We ran a mean-field microkinetic model on optB88-vdW//rev-vdW-DF2 (worse than guessing on published processes) on thermal ALD of Ir on Ir(111) using Ir(Me-amd)(CO)$_{2}$ and SiH(CH$_{3}$)$_{3}$ (doses: 10 Pa for 2 s then 100 Pa for 10 s, with 5 s purges, Me-amd: N,N'-dimethylacetamidinate) (remark: this model missed its lab check; the model has no sink for the precursor's carbon, so any that stays limits growth; unlimited, CVD-like growth from an endless supply of gas, with solid C favoured; not yet steady) and found that its net Ir growth per cycle at 200 °C is 0.48 atoms/nm².